Calculated properties

With DFT (PBEsol), we obtain for the Ag_Pd defect in Pd2NiZn in Fm-3m (1 in 16) a substitution energy of 0.6 eV.

Calculations on the B_C defect in Si7C in I-42m (1 in 8) with PET-OMAD-S (machine-learned potential) yield a substitution energy of -0.3 eV.